Calculated properties

## cubic InPdMg [F-43m]
DFT-PBEsol results
volume: 20.8 Å³ per atom